{"formula": "bare hexagonal La2O3(0001)", "case": "surface O atom (bonded to 4 La; 0.9 Å below the adsorbate-free surface's top heavy atom) beside reacted HBr (split into Br (on La) and H (on O)), coverage 0.83 per nm²", "xc": "r2SCAN+rVV10", "remark": "other products may be lower", "smallest bonded O–La distance [angstrom]": 2.33, "maximum O–La bond length [angstrom]": 2.57}